Computed values

With PET-OMat-S (machine-learned potential), we obtain for Hg3Se2Te in P-3m1 (remark: without LO-TO splitting) a highest zone-center phonon frequency of 103 cm⁻¹.

With MACE-MPA-0 (machine-learned potential), we obtain for NbTeF2 in P4/mmm (+3.6% biaxial strain in the (001) plane) (remark: without LO-TO splitting) a highest zone-center phonon frequency of 261 cm⁻¹.